| Compound | Case | Theory | Remark | Result |
|---|---|---|---|---|
| pristine RuAl(110) | surface Ru atom (bonded to 6 Al and 4 Ru, and to Mo of the adsorbate; level with the adsorbate-free surface's top heavy atom) beside reacted MoOCl4 (split into Cl3MoO (on Al and Ru) and Cl (on Al and Ru)), coverage 1.00 per nm² | PBEsol ΔSCF on r²SCAN+rVV10 geometries | its lab check passed, but had no case like this; other products may be lower | Ru 3d5/2 CLS relative to the substrate component 0.57 eV |
| β-Si3N4(0001) with 6.0 NH2 and 6.0 NH per nm² | Ru atom (in C7H9Ru; bonded to 5 C, and to 2 N of the surface) of the adsorbed product of the step N-H* + Ru(EtCp)2 → N-Ru(EtCp)* + EtCpH, coverage 0.67 per nm² | PBEsol ΔSCF on r²SCAN+rVV10 geometries | not checked against measurements; the product may have lower forms; less sure for a transition metal in a compound | core-level Ru 3d5/2 binding-energy shift (relative to Ru bonded to 10 C in gaseous Ru(EtCp)2) -1.35 eV |
| OH-terminated m-HfO$_{2}$(-111) (terminal OH: 2.3 nm⁻², bridging OH: 2.3 nm⁻²) | Ru atom (in C5H5Ru; bonded to 5 C, and to 3 O and Hf of the surface) of the adsorbed product of the step O-H* + RuCp2 → O-Ru(C5H5)* + CpH, coverage 0.76 per nm² | r²SCAN ΔSCF on r²SCAN+rVV10 geometries | not checked against measurements; the product may have lower forms; less sure for a transition metal in a compound | core-level Ru 3d5/2 binding-energy shift (relative to Ru bonded to 10 C in gaseous RuCp2) 0.18 eV; initial-state part of the Ru 3d5/2 shift (relative to Ru bonded to 10 C in gaseous RuCp2) 1.23 eV; final-state (screening) part of the Ru 3d5/2 shift (relative to Ru bonded to 10 C in gaseous RuCp2) -1.05 eV |
| Ir(111), with a quarter layer of O in fcc hollows (2×2) | Ru atom (bonded to 4 O) of intact adsorbed RuO4, coverage 0.98 per nm² | PBEsol ΔSCF on r²SCAN+rVV10 geometries | not checked against measurements; a bond of the surface opens; less sure for a transition metal in a compound | Ru 3d5/2 binding energy shift relative to Ru bonded to 4 O in gas-phase RuO$_{4}$, with the work function of the adsorbate-free surface added -6.88 eV |
| Ru(0001), with a full layer of H in fcc hollows | Ru atom (bonded to 4 O) of intact adsorbed RuO4, coverage 0.99 per nm² | RPBE ΔSCF on r²SCAN+rVV10 geometries | not checked against measurements; at best metastable, as a reacted form is lower; less sure for a transition metal in a compound | Ru 3d5/2 binding energy shift relative to Ru bonded to 4 O in gas-phase RuO$_{4}$, with the work function of the adsorbate-free surface added -6.85 eV |